Relaxed structures from a DFT study of N on O's site next to Zn on In's site in In2O3 (Ia-3)

They can include metastable forms and reference structures, such as a clean host or a free molecule. Learned potentials proposed many of the starting structures, and made any amorphous part.

A periodic cell (In63NO95Zn, charge +4), relaxed in HSE06:
160
Lattice="-10.1395 0 10.1395 -10.1395 0 -10.1395 0 -10.1395 -10.1395" pbc="T T T"
In -10.467 -10.138 -17.749
O -8.923 -9.031 -16.789
O -11.691 -8.925 -16.289
In -10.12 -7.607 -15.546
In -7.587 -9.811 -15.252
O -13.726 -8.996 -14.183
O -9.027 -8.55 -14.01
O -11.227 -6.656 -13.771
O -6.227 -9.061 -13.704
In -12.778 -7.752 -12.84
In -10.376 -4.969 -12.792
In -7.48 -7.64 -12.738
O -11.392 -8.966 -11.728
O -8.974 -6.12 -11.703
O -8.496 -8.981 -11.391
O -14.094 -8.583 -11.386
Zn -9.995 -7.702 -11.447
O -3.975 -8.589 -11.345
O -6.195 -6.62 -11.346
O -11.262 -3.769 -11.289
In -12.729 -9.838 -10.217
In -7.563 -5.362 -10.208
In -2.539 -9.798 -10.136
In -12.766 -4.59 -10.038
In -15.196 -7.594 -9.837
In -5.087 -7.622 -9.806
In -10.141 -2.568 -9.788
N -10.251 -7.499 -9.452
O -13.482 -6.309 -9.145
O -16.715 -8.955 -9.045
O -6.686 -8.917 -9.006
O -3.56 -6.261 -9.007
O -8.646 -4.043 -8.978
O -11.698 -1.206 -9.04
O -1.131 -8.567 -8.915
O -10.949 -8.32 -8.853
O -14.153 -3.469 -8.906
O -9.368 -6.914 -8.828
O -13.903 -8.988 -8.617
O -3.895 -9.024 -8.577
O -16.336 -6.19 -8.597
O -6.394 -6.19 -8.596
O -8.941 -1.176 -8.577
O -11.368 -3.907 -8.524
In -17.719 -7.604 -7.616
In -2.555 -7.611 -7.578
In -4.751 -5.062 -7.617
In -14.896 -5.028 -7.589
In -12.692 -2.478 -7.574
In -7.581 -2.546 -7.611
In -12.793 -7.579 -7.48
In -7.496 -7.63 -7.472
In -9.887 -4.911 -7.418
O -8.923 -9.014 -6.608
O -11.366 -6.19 -6.629
O -6.278 -3.972 -6.646
O -16.411 -3.94 -6.64
O -14.02 -1.103 -6.629
O -1.199 -6.174 -6.536
O -11.694 -8.965 -6.267
O -16.288 -8.574 -6.3
O -14.147 -6.576 -6.27
O -3.984 -6.615 -6.259
O -8.596 -6.233 -6.253
O -11.238 -1.554 -6.257
O -6.148 -8.616 -6.234
O -18.708 -6.267 -6.183
O -13.642 -3.864 -6.183
O -3.523 -3.855 -6.192
O -8.998 -3.443 -6.219
O -6.614 -1.203 -6.208
In -10.145 -7.604 -5.395
In -15.214 -2.523 -5.411
In -5.075 -2.529 -5.422
In -2.575 -5.376 -5.073
In -17.716 -4.727 -5.104
In -7.592 -4.717 -5.051
In -12.664 -0.363 -5.088
In -7.594 -9.818 -5.03
In -12.69 -5.375 -5.027
In -15.194 -7.621 -4.737
In -5.11 -7.586 -4.731
In -10.138 -2.515 -4.693
O -13.61 -8.937 -3.976
O -16.75 -6.263 -3.974
O -6.652 -6.273 -3.965
O -1.549 -3.876 -3.97
O -8.544 -1.203 -3.975
O -9.042 -8.577 -3.869
O -11.257 -6.62 -3.881
O -11.688 -3.86 -3.946
O -16.311 -3.501 -3.883
O -6.164 -3.516 -3.874
O -14.082 -1.582 -3.877
O -3.95 -1.575 -3.886
O -19.022 -3.916 -3.557
O -6.286 -9.017 -3.488
O -14.01 -6.197 -3.512
O -3.858 -6.195 -3.494
O -8.937 -3.956 -3.494
O -11.34 -1.092 -3.482
In -15.528 -5.051 -2.567
In -2.554 -2.56 -2.555
In -17.723 -2.507 -2.555
In -14.921 -0.053 -2.58
In -9.746 -0.074 -2.58
In -12.667 -7.603 -2.524
In -7.631 -7.615 -2.517
In -10.473 -5.069 -2.513
In -5.428 -5.077 -2.528
In -12.677 -2.554 -2.536
In -7.584 -2.546 -2.536
In -4.703 -0.015 -2.546
O -14.017 -3.961 -1.562
O -3.861 -3.981 -1.554
O -16.425 -1.116 -1.559
O -6.257 -1.105 -1.579
O -11.345 -9.021 -1.548
O -8.948 -6.196 -1.547
O -6.185 -6.638 -1.209
O -11.262 -3.491 -1.18
O -19.205 -1.63 -1.197
O -9.011 -1.568 -1.19
O -8.591 -8.972 -1.094
O -11.709 -6.261 -1.099
O -16.775 -3.851 -1.137
O -6.623 -3.876 -1.112
O -13.668 -1.211 -1.137
O -3.479 -1.233 -1.118
In -5.098 -2.51 -0.358
In -10.146 -7.606 -0.318
In -15.213 -2.545 -0.348
In -7.607 -5.411 0.001
In -12.681 -4.732 0.006
In -17.754 -0.354 0.007
In -7.599 -0.333 -0.011
In -10.128 -2.536 0.339
O -8.576 -3.88 1.113
O -11.653 -1.024 1.139
O -9.008 -6.635 1.214
O -14.095 -3.495 1.191
O -16.328 -1.581 1.183
O -6.193 -1.545 1.182
O -11.341 -3.911 1.579
O -8.933 -1.122 1.566
In -9.803 -5.062 2.548
In -12.697 -2.518 2.519
In -7.595 -2.542 2.521
In -15.534 -0.002 2.509
In -5.414 -0.021 2.525
In -10.391 -0.132 2.683
O -14.002 -1.09 3.48
O -9.025 -3.493 3.862
O -11.28 -1.6 3.903
O -6.643 -1.196 3.954
In -12.684 -0.351 5.076
In -10.113 -2.516 5.401
O -8.587 -1.182 6.201
O -11.338 -1.149 6.652
In -9.82 -0.004 7.629

A periodic cell (In63NO95Zn, charge +3, net moment 1 μB), relaxed in HSE06:
160
Lattice="-10.1395 0 10.1395 -10.1395 0 -10.1395 0 -10.1395 -10.1395" pbc="T T T"
O -8.928 -9.031 -16.8
O -11.696 -8.928 -16.296
In -10.124 -7.607 -15.56
In -7.59 -9.811 -15.255
O -13.721 -8.993 -14.183
O -9.023 -8.558 -14.037
O -11.242 -6.643 -13.831
O -6.232 -9.057 -13.704
In -12.75 -7.752 -12.845
In -10.368 -4.997 -12.798
In -7.506 -7.631 -12.75
O -11.365 -8.957 -11.732
O -8.97 -6.154 -11.719
O -8.472 -9.002 -11.408
O -14.075 -8.563 -11.384
O -3.978 -8.592 -11.336
O -6.202 -6.625 -11.349
O -11.252 -3.785 -11.295
Zn -9.955 -7.74 -11.23
In -12.7 -9.801 -10.2
In -7.59 -5.382 -10.198
In -2.544 -9.801 -10.135
In -12.748 -4.604 -10.031
In -15.196 -7.595 -9.826
In -5.1 -7.621 -9.802
In -10.136 -2.575 -9.784
N -10.385 -7.34 -9.389
O -13.534 -6.28 -9.122
O -16.725 -8.954 -9.045
O -6.682 -8.93 -9.015
O -3.565 -6.261 -9.009
O -8.624 -4.003 -8.992
O -11.699 -1.209 -9.042
O -1.135 -8.57 -8.918
O -14.143 -3.467 -8.907
O -11.035 -8.309 -8.763
O -9.367 -6.822 -8.728
O -13.925 -8.989 -8.612
O -3.897 -9.024 -8.574
O -16.355 -6.189 -8.59
O -6.395 -6.194 -8.595
O -8.943 -1.167 -8.575
O -11.359 -3.912 -8.523
In -17.723 -7.605 -7.617
In -2.559 -7.61 -7.584
In -4.759 -5.067 -7.617
In -14.887 -5.042 -7.591
In -7.59 -2.552 -7.609
In -12.687 -2.489 -7.573
In -10.472 0 -7.613
In -12.742 -7.575 -7.505
In -7.573 -7.639 -7.52
In -9.864 -4.981 -7.464
O -8.933 -9.031 -6.581
O -11.372 -6.165 -6.579
O -1.201 -6.176 -6.56
O -6.276 -3.972 -6.641
O -16.409 -3.94 -6.647
O -14.02 -1.102 -6.631
O -16.296 -8.577 -6.299
O -6.175 -8.597 -6.251
O -14.135 -6.593 -6.276
O -3.981 -6.618 -6.259
O -11.24 -1.554 -6.259
O -11.703 -8.957 -6.208
O -18.711 -6.265 -6.186
O -8.584 -6.252 -6.194
O -13.647 -3.863 -6.178
O -3.519 -3.859 -6.191
O -9.008 -3.47 -6.235
O -6.617 -1.205 -6.209
In -10.15 -7.6 -5.376
In -15.214 -2.524 -5.412
In -5.075 -2.532 -5.421
In -2.568 -5.383 -5.074
In -17.713 -4.725 -5.108
In -12.667 -0.365 -5.09
In -7.6 -9.811 -5.033
In -12.689 -5.378 -5.024
In -7.597 -4.725 -5.049
In -15.19 -7.623 -4.742
In -5.117 -7.589 -4.74
In -10.137 -2.529 -4.705
O -13.62 -8.943 -3.959
O -16.75 -6.262 -3.982
O -1.542 -3.877 -3.972
O -8.549 -1.208 -3.981
O -6.641 -6.271 -3.947
O -11.694 -3.856 -3.938
O -16.311 -3.502 -3.882
O -6.165 -3.518 -3.873
O -14.085 -1.578 -3.873
O -3.947 -1.582 -3.884
O -9.041 -8.577 -3.849
O -11.259 -6.622 -3.849
O -19.024 -3.921 -3.559
O -6.281 -9.02 -3.488
O -14.014 -6.195 -3.507
O -3.854 -6.2 -3.491
O -8.94 -3.957 -3.491
O -11.339 -1.091 -3.489
In -15.536 -5.054 -2.558
In -2.549 -2.569 -2.554
In -17.724 -2.513 -2.55
In -9.749 -0.057 -2.589
In -14.911 -0.043 -2.567
In -12.674 -7.603 -2.516
In -7.627 -7.615 -2.513
In -10.478 -5.067 -2.507
In -5.421 -5.083 -2.524
In -12.676 -2.541 -2.529
In -7.588 -2.547 -2.538
In -4.708 -0.016 -2.547
O -14.02 -3.953 -1.56
O -16.422 -1.116 -1.558
O -6.252 -1.117 -1.58
O -11.347 -9.024 -1.545
O -8.949 -6.194 -1.544
O -3.854 -3.987 -1.549
O -6.187 -6.642 -1.199
O -11.266 -3.49 -1.176
O -19.206 -1.629 -1.196
O -9.017 -1.572 -1.198
O -8.592 -8.971 -1.088
O -11.714 -6.261 -1.086
O -16.78 -3.861 -1.132
O -6.62 -3.88 -1.111
O -13.659 -1.189 -1.127
O -3.477 -1.236 -1.12
In -5.092 -2.516 -0.353
In -10.149 -7.606 -0.319
In -15.212 -2.54 -0.345
In -7.608 -5.41 0.004
In -12.686 -4.727 0.012
In -17.756 -0.356 0.011
In -7.6 -0.343 -0.014
In -10.133 -2.526 0.343
O -8.579 -3.875 1.111
O -11.667 -1.044 1.131
O -9.016 -6.634 1.213
O -14.097 -3.493 1.196
O -16.329 -1.58 1.186
O -6.192 -1.549 1.185
O -11.342 -3.912 1.58
O -8.938 -1.113 1.563
In -9.803 -5.06 2.543
In -12.69 -2.512 2.525
In -7.601 -2.533 2.522
In -15.531 -0.001 2.508
In -5.423 -0.01 2.531
In -10.417 -0.062 2.634
O -14.005 -1.093 3.487
O -9.023 -3.495 3.861
O -11.267 -1.578 3.887
O -6.642 -1.195 3.957
In -12.678 -0.35 5.08
In -10.114 -2.508 5.391
O -8.582 -1.185 6.204
O -11.335 -1.153 6.658
In -9.818 -0.006 7.631

A periodic cell (In63NO95Zn, charge +2, net moment 2 μB), relaxed in HSE06:
160
Lattice="-10.1395 0 10.1395 -10.1395 0 -10.1395 0 -10.1395 -10.1395" pbc="T T T"
O -8.931 -9.037 -16.797
O -11.704 -8.939 -16.332
In -10.139 -7.603 -15.568
In -7.604 -9.804 -15.222
O -13.637 -8.942 -14.083
O -9.027 -8.564 -14.022
O -11.251 -6.643 -14.021
O -6.253 -9.035 -13.659
In -12.692 -7.591 -12.677
In -7.577 -7.615 -12.686
In -10.496 -5.061 -12.67
O -11.342 -9.029 -11.61
O -8.91 -6.154 -11.643
O -8.553 -8.937 -11.306
O -14.113 -8.588 -11.344
O -3.96 -8.58 -11.346
O -6.155 -6.617 -11.35
O -11.71 -6.266 -11.301
O -11.262 -3.506 -11.324
Zn -10.117 -7.586 -11
In -12.73 -9.845 -10.216
In -7.537 -5.357 -10.224
In -12.672 -4.747 -10.152
In -2.535 -9.797 -10.142
In -15.194 -7.586 -9.812
In -5.083 -7.622 -9.814
In -10.155 -2.546 -9.801
O -16.707 -8.96 -9.029
O -6.664 -8.933 -9.005
O -13.613 -6.281 -8.996
O -3.573 -6.249 -9.028
O -8.635 -4.06 -8.99
O -14.094 -3.512 -8.952
O -11.702 -1.19 -9.022
O -1.126 -8.571 -8.941
N -9.752 -7.253 -8.854
O -10.666 -8.088 -8.72
O -13.876 -9.013 -8.59
O -3.893 -9.019 -8.586
O -16.386 -6.189 -8.587
O -6.407 -6.201 -8.597
O -11.36 -3.939 -8.561
O -8.942 -1.183 -8.574
In -17.729 -7.604 -7.609
In -2.549 -7.605 -7.609
In -4.748 -5.071 -7.611
In -14.878 -5.04 -7.613
In -7.594 -2.554 -7.607
In -12.693 -2.514 -7.606
In -10.48 -0.008 -7.606
In -7.521 -7.658 -7.505
In -12.783 -7.563 -7.479
In -9.897 -4.959 -7.477
O -1.208 -6.171 -6.656
O -6.279 -3.977 -6.651
O -8.914 -9.039 -6.586
O -11.375 -6.181 -6.587
O -16.407 -3.957 -6.632
O -14.009 -1.108 -6.631
O -11.684 -8.965 -6.272
O -16.301 -8.583 -6.28
O -3.977 -6.629 -6.28
O -8.608 -6.258 -6.294
O -11.251 -1.568 -6.255
O -6.142 -8.607 -6.235
O -14.151 -6.592 -6.225
O -18.712 -6.268 -6.192
O -13.644 -3.865 -6.181
O -3.52 -3.868 -6.192
O -9.017 -3.477 -6.233
O -6.626 -1.207 -6.194
In -10.145 -7.609 -5.389
In -15.208 -2.532 -5.41
In -5.073 -2.537 -5.412
In -2.538 -5.408 -5.081
In -17.751 -4.733 -5.072
In -7.606 -4.726 -5.065
In -12.666 -0.333 -5.07
In -7.576 -9.824 -5.023
In -12.701 -5.38 -5.021
In -15.223 -7.614 -4.708
In -5.057 -7.596 -4.711
In -10.138 -2.504 -4.696
O -13.62 -8.934 -3.976
O -6.665 -6.276 -3.982
O -9.028 -8.577 -3.867
O -11.251 -6.629 -3.867
O -16.775 -6.263 -3.949
O -11.693 -3.863 -3.943
O -1.577 -3.88 -3.947
O -16.328 -3.503 -3.881
O -6.188 -3.51 -3.885
O -14.088 -1.564 -3.879
O -3.957 -1.565 -3.881
O -8.566 -1.19 -3.947
O -6.266 -9.015 -3.495
O -14.009 -6.192 -3.492
O -3.887 -6.177 -3.518
O -19.081 -3.973 -3.486
O -8.945 -3.955 -3.503
O -11.335 -1.088 -3.481
In -15.532 -5.054 -2.563
In -14.881 -0.01 -2.561
In -12.667 -7.604 -2.522
In -7.612 -7.604 -2.523
In -10.476 -5.064 -2.515
In -5.42 -5.064 -2.541
In -17.743 -2.523 -2.547
In -12.671 -2.541 -2.545
In -7.598 -2.534 -2.532
In -2.544 -2.538 -2.53
In -9.783 0.001 -2.525
In -4.721 -0.007 -2.539
O -11.332 -9.019 -1.558
O -8.947 -6.19 -1.558
O -14.011 -3.955 -1.571
O -3.878 -3.962 -1.566
O -16.403 -1.109 -1.571
O -6.262 -1.112 -1.568
O -6.178 -6.631 -1.208
O -11.258 -3.486 -1.183
O -19.158 -1.583 -1.183
O -9.018 -1.56 -1.184
O -8.571 -8.954 -1.097
O -11.708 -6.255 -1.097
O -6.639 -3.874 -1.118
O -16.756 -3.836 -1.133
O -13.655 -1.226 -1.129
O -3.502 -1.196 -1.116
In -15.207 -2.532 -0.352
In -10.139 -7.604 -0.329
In -5.07 -2.536 -0.349
In -7.604 -5.412 -0.003
In -12.683 -4.719 0.001
In -17.736 -0.35 0.001
In -7.606 -0.326 -0.016
In -10.125 -2.523 0.341
O -8.578 -3.879 1.117
O -9.013 -6.638 1.2
O -14.096 -3.489 1.193
O -16.327 -1.583 1.193
O -6.184 -1.558 1.187
O -11.647 -1.015 1.159
O -11.339 -3.889 1.565
O -8.92 -1.13 1.58
In -9.799 -5.061 2.534
In -7.585 -2.554 2.532
In -12.692 -2.522 2.534
In -15.535 -0.004 2.529
In -5.402 -0.026 2.528
In -10.387 -0.135 2.685
O -14.006 -1.099 3.492
O -9.027 -3.499 3.883
O -11.274 -1.61 3.915
O -6.632 -1.201 3.959
In -12.681 -0.35 5.083
In -10.14 -2.567 5.447
O -8.585 -1.201 6.196
O -11.335 -1.116 6.64
In -9.803 -0.005 7.624

A periodic cell (In63NO95Zn, charge +4), relaxed in DD-r2SCAN (23.2% exact exchange):
160
Lattice="-10.079 0 10.079 -10.079 0 -10.079 0 -10.079 -10.079" pbc="T T T"
In -10.404 -10.076 -17.642
O -8.87 -8.978 -16.684
O -11.623 -8.868 -16.188
In -10.061 -7.56 -15.448
In -7.543 -9.751 -15.158
O -13.645 -8.94 -14.101
O -8.978 -8.497 -13.915
O -11.155 -6.621 -13.68
O -6.192 -9.009 -13.62
In -12.707 -7.703 -12.759
In -7.435 -7.595 -12.655
In -10.311 -4.935 -12.717
O -11.326 -8.912 -11.653
O -8.918 -6.08 -11.63
Zn -9.945 -7.646 -11.395
O -8.455 -8.917 -11.308
O -14.016 -8.534 -11.321
O -3.954 -8.537 -11.281
O -6.153 -6.579 -11.279
O -11.192 -3.74 -11.226
In -12.651 -9.78 -10.155
In -2.525 -9.739 -10.076
In -7.52 -5.33 -10.145
In -12.688 -4.567 -9.984
In -15.108 -7.552 -9.781
In -5.054 -7.575 -9.748
In -10.082 -2.551 -9.732
N -10.204 -7.435 -9.398
O -13.397 -6.281 -9.101
O -16.62 -8.899 -8.993
O -6.644 -8.86 -8.957
O -3.535 -6.225 -8.956
O -11.629 -1.201 -8.99
O -1.121 -8.516 -8.86
O -8.595 -4.013 -8.927
O -14.07 -3.452 -8.856
O -10.874 -8.277 -8.803
O -9.301 -6.875 -8.785
O -13.823 -8.942 -8.567
O -3.869 -8.971 -8.525
O -16.241 -6.152 -8.548
O -6.355 -6.148 -8.544
O -11.304 -3.89 -8.477
O -8.888 -1.164 -8.526
In -17.615 -7.558 -7.57
In -4.725 -5.031 -7.574
In -7.538 -2.531 -7.567
In -2.539 -7.564 -7.533
In -14.805 -5 -7.547
In -12.617 -2.464 -7.533
In -7.456 -7.582 -7.434
In -12.716 -7.54 -7.442
In -9.829 -4.884 -7.379
O -8.868 -8.961 -6.572
O -11.3 -6.157 -6.599
O -16.313 -3.92 -6.604
O -6.243 -3.95 -6.607
O -13.935 -1.094 -6.592
O -1.194 -6.134 -6.495
O -16.188 -8.522 -6.264
O -11.624 -8.912 -6.231
O -6.11 -8.564 -6.202
O -3.963 -6.576 -6.225
O -14.063 -6.539 -6.238
O -8.547 -6.196 -6.217
O -3.502 -3.829 -6.153
O -8.947 -3.42 -6.185
O -11.17 -1.545 -6.223
O -6.577 -1.196 -6.169
O -18.597 -6.233 -6.142
O -13.559 -3.839 -6.147
In -10.085 -7.559 -5.366
In -15.123 -2.508 -5.382
In -5.046 -2.512 -5.39
In -17.608 -4.699 -5.075
In -12.59 -0.361 -5.059
In -7.549 -9.758 -5.003
In -12.614 -5.345 -5.002
In -2.561 -5.342 -5.043
In -7.549 -4.687 -5.024
In -15.104 -7.574 -4.71
In -5.081 -7.541 -4.705
In -10.078 -2.498 -4.666
O -13.528 -8.881 -3.958
O -16.652 -6.228 -3.951
O -1.538 -3.852 -3.951
O -8.496 -1.194 -3.951
O -11.188 -6.58 -3.86
O -6.615 -6.236 -3.946
O -11.619 -3.835 -3.929
O -16.21 -3.48 -3.859
O -6.126 -3.493 -3.851
O -14.002 -1.574 -3.854
O -3.928 -1.567 -3.862
O -8.992 -8.525 -3.847
O -6.252 -8.965 -3.468
O -13.925 -6.157 -3.493
O -3.835 -6.154 -3.473
O -18.904 -3.894 -3.538
O -8.883 -3.933 -3.474
O -11.277 -1.08 -3.46
In -15.436 -5.021 -2.552
In -14.833 -0.053 -2.566
In -9.693 -0.072 -2.558
In -12.592 -7.557 -2.511
In -7.586 -7.568 -2.505
In -10.411 -5.038 -2.5
In -5.397 -5.045 -2.516
In -17.616 -2.49 -2.542
In -12.603 -2.539 -2.523
In -7.54 -2.528 -2.522
In -2.537 -2.544 -2.54
In -4.674 -0.015 -2.533
O -13.932 -3.941 -1.553
O -16.329 -1.105 -1.55
O -6.223 -1.094 -1.571
O -11.28 -8.97 -1.541
O -8.893 -6.155 -1.54
O -3.836 -3.961 -1.548
O -6.146 -6.598 -1.206
O -11.193 -3.47 -1.177
O -19.094 -1.62 -1.195
O -8.961 -1.559 -1.185
O -8.541 -8.914 -1.087
O -11.64 -6.226 -1.093
O -6.584 -3.85 -1.104
O -16.677 -3.825 -1.128
O -13.585 -1.206 -1.129
O -3.458 -1.227 -1.109
In -5.067 -2.495 -0.356
In -10.086 -7.56 -0.317
In -15.123 -2.529 -0.346
In -7.562 -5.378 0
In -12.605 -4.705 0.006
In -17.651 -0.35 0.006
In -7.555 -0.328 -0.012
In -10.068 -2.521 0.336
O -8.525 -3.855 1.102
O -11.583 -1.024 1.129
O -8.958 -6.596 1.208
O -14.014 -3.473 1.185
O -16.229 -1.572 1.177
O -6.152 -1.536 1.176
O -11.276 -3.892 1.569
O -8.875 -1.112 1.554
In -9.746 -5.033 2.531
In -12.621 -2.502 2.503
In -7.549 -2.528 2.503
In -15.442 -0.002 2.493
In -5.382 -0.02 2.509
In -10.327 -0.128 2.662
O -13.918 -1.08 3.459
O -8.972 -3.473 3.834
O -11.211 -1.592 3.876
O -6.605 -1.191 3.931
In -12.607 -0.35 5.044
In -10.051 -2.501 5.364
O -8.535 -1.176 6.159
O -11.271 -1.139 6.611
In -9.761 -0.004 7.581

A periodic cell (In63NO95Zn, charge +3, net moment 1 μB), relaxed in DD-r2SCAN (23.2% exact exchange):
160
Lattice="-10.079 0 10.079 -10.079 0 -10.079 0 -10.079 -10.079" pbc="T T T"
In -10.408 -10.078 -17.648
O -8.874 -8.977 -16.698
O -11.627 -8.871 -16.197
In -10.064 -7.559 -15.465
In -7.545 -9.751 -15.163
O -13.639 -8.936 -14.102
O -8.972 -8.504 -13.945
O -11.171 -6.605 -13.75
O -6.196 -9.005 -13.622
In -12.675 -7.702 -12.768
In -7.46 -7.585 -12.67
In -10.304 -4.965 -12.726
O -11.297 -8.901 -11.661
O -8.914 -6.113 -11.65
O -8.428 -8.939 -11.327
O -13.993 -8.511 -11.32
O -3.957 -8.539 -11.273
O -6.161 -6.584 -11.283
Zn -9.901 -7.684 -11.174
O -11.18 -3.758 -11.233
In -12.619 -9.739 -10.139
In -2.529 -9.742 -10.076
In -7.548 -5.351 -10.136
In -12.668 -4.582 -9.977
In -15.108 -7.552 -9.771
In -5.067 -7.574 -9.746
In -10.077 -2.558 -9.73
N -10.348 -7.265 -9.339
O -13.451 -6.25 -9.076
O -16.629 -8.898 -8.995
O -6.639 -8.873 -8.966
O -3.541 -6.224 -8.96
O -11.629 -1.204 -8.993
O -1.124 -8.518 -8.865
O -8.571 -3.973 -8.943
O -14.057 -3.449 -8.857
O -10.967 -8.264 -8.727
O -9.302 -6.78 -8.695
O -13.843 -8.941 -8.562
O -3.869 -8.971 -8.524
O -6.356 -6.152 -8.543
O -16.259 -6.149 -8.541
O -11.292 -3.894 -8.477
O -8.889 -1.155 -8.526
In -17.618 -7.558 -7.573
In -4.732 -5.036 -7.575
In -7.545 -2.535 -7.566
In -7.529 -7.592 -7.482
In -2.542 -7.563 -7.541
In -12.665 -7.535 -7.466
In -14.796 -5.012 -7.55
In -12.611 -2.475 -7.532
In -9.802 -4.952 -7.426
O -11.304 -6.131 -6.552
O -16.31 -3.919 -6.611
O -6.24 -3.949 -6.603
O -13.934 -1.093 -6.595
O -8.877 -8.976 -6.548
O -1.195 -6.135 -6.524
O -16.195 -8.523 -6.265
O -11.632 -8.903 -6.175
O -6.136 -8.544 -6.219
O -14.051 -6.554 -6.243
O -3.96 -6.577 -6.226
O -8.533 -6.214 -6.161
O -3.497 -3.833 -6.154
O -8.957 -3.447 -6.201
O -11.17 -1.545 -6.226
O -6.579 -1.197 -6.171
O -18.599 -6.229 -6.147
O -13.563 -3.838 -6.143
In -15.122 -2.508 -5.383
In -5.044 -2.514 -5.39
In -10.088 -7.554 -5.349
In -17.605 -4.697 -5.08
In -12.592 -0.362 -5.061
In -7.553 -9.751 -5.008
In -12.612 -5.347 -5
In -2.553 -5.349 -5.046
In -7.552 -4.695 -5.023
In -15.099 -7.576 -4.716
In -5.086 -7.543 -4.715
In -10.076 -2.511 -4.679
O -16.651 -6.226 -3.961
O -1.53 -3.851 -3.955
O -8.499 -1.199 -3.959
O -13.537 -8.887 -3.942
O -6.603 -6.233 -3.93
O -11.624 -3.83 -3.921
O -16.209 -3.48 -3.859
O -14.004 -1.568 -3.85
O -3.923 -1.573 -3.86
O -8.989 -8.524 -3.829
O -11.189 -6.581 -3.83
O -6.125 -3.494 -3.85
O -6.245 -8.966 -3.469
O -13.928 -6.155 -3.487
O -3.829 -6.159 -3.472
O -18.905 -3.898 -3.54
O -8.885 -3.934 -3.472
O -11.275 -1.079 -3.468
In -9.693 -0.053 -2.571
In -14.821 -0.04 -2.553
In -12.598 -7.557 -2.504
In -7.582 -7.567 -2.501
In -5.389 -5.05 -2.512
In -15.442 -5.024 -2.543
In -10.415 -5.035 -2.496
In -2.529 -2.554 -2.539
In -17.616 -2.496 -2.538
In -12.6 -2.525 -2.516
In -7.542 -2.53 -2.524
In -4.679 -0.016 -2.534
O -13.934 -3.931 -1.553
O -6.217 -1.106 -1.572
O -11.281 -8.972 -1.54
O -8.893 -6.153 -1.538
O -3.827 -3.967 -1.543
O -16.325 -1.104 -1.55
O -6.147 -6.602 -1.197
O -11.195 -3.468 -1.173
O -19.093 -1.618 -1.194
O -8.966 -1.561 -1.194
O -8.54 -8.914 -1.083
O -11.644 -6.225 -1.081
O -6.58 -3.853 -1.104
O -16.682 -3.836 -1.124
O -13.575 -1.182 -1.118
O -3.454 -1.23 -1.113
In -5.059 -2.501 -0.353
In -10.088 -7.56 -0.319
In -15.121 -2.523 -0.345
In -7.562 -5.377 0.001
In -12.609 -4.699 0.01
In -17.651 -0.352 0.009
In -7.554 -0.339 -0.015
In -10.073 -2.51 0.339
O -8.527 -3.849 1.099
O -11.596 -1.042 1.12
O -8.965 -6.594 1.205
O -14.015 -3.471 1.189
O -16.229 -1.57 1.18
O -6.149 -1.54 1.178
O -11.276 -3.892 1.568
O -8.88 -1.102 1.551
In -9.746 -5.03 2.524
In -12.614 -2.496 2.507
In -7.554 -2.518 2.504
In -15.438 0 2.491
In -5.389 -0.009 2.514
In -10.353 -0.058 2.611
O -13.919 -1.082 3.465
O -8.97 -3.474 3.832
O -11.196 -1.568 3.858
O -6.603 -1.189 3.934
In -12.6 -0.348 5.047
In -10.051 -2.491 5.354
O -8.529 -1.177 6.161
O -11.268 -1.143 6.615
In -9.758 -0.004 7.581
